Computed values

Task: estimate the r2SCAN-D4/SMD//B3LYP-D4 result for Ga–N bond scission in GaF₂(H₂O)-NHGa(OH)₂(H₂O), a molecular model of GaN, via acidic hydrolysis with H₃O⁺ in water (3 further explicit waters, etchant at 1 mol/L, hydrolysis) (remark: this method missed its lab check; the change with temperature is unreliable; the metal has fewer neighbors than in many solids, so may react far more easily than its film; the metal may hold too few waters; ωB97M-V's barriers on metals are below measured ones; forms with a further bridge, which can be much lower, were left out).
Answer: decadic logarithm of the Eyring–Polanyi rate per bond in s⁻¹ at 80 °C with etchant at 1 mol dm⁻³ 1.3 and decadic logarithm of the Eyring–Polanyi rate per bond in s⁻¹ at 160 °C with etchant at 1 mol dm⁻³ 3.3